Calculated properties

The (10-10) surface of LiOsF6 in R-3 (4.6 Å film) was studied in HISS (remark: doubtful: it includes the strain energy of another functional's geometry), where its surface formation energy equals 0.17 J/m^2.